Computed values

compound, space group, theory, energy of formation [eV per atom]
Sc2Te2S, R-3m, r2SCAN meta-GGA, -1.59
EuGe39Se32S8, P1, r2SCAN meta-GGA, -0.22